Calculated properties

crystal & theory & remark & theoretical E_g of the dielectric [eV] \\
\hline
single-layer MoS2–a-LaO1.29N0.14 interface & dielectric-dependent PBE0 & a learned potential made the glass; this method failed its lab check & 3.918 \\
GaN–a-Si0.9Al0.1O1.42N0.35 interface & dielectric-dependent PBE0 & a learned potential made the glass & 7.219 \\